compound	space group	functional	lightness (L*)	redness (a*)	CIELAB b*	C*ab
Ca2Mo2Si2C	C2/m	DFT (r2SCAN)	75	-2	-2	3
HfNbMn₂	I4/mmm, tetragonal	DFT (r2SCAN)	84	-4	1	4
Ti₄RhN₂	Cmcm, orthorhombic	DFT (r2SCAN)	77	3	5	6
Ti8Ga2C3N3	P-3m1	DFT (r2SCAN)	79	2	8	8